Formula & Space group & Method & Remark & top zone-centre optical mode [cm-1] \\
\hline
C15 YIr2 & Fd-3m & DFT-PBE & without LO-TO splitting & 221 \\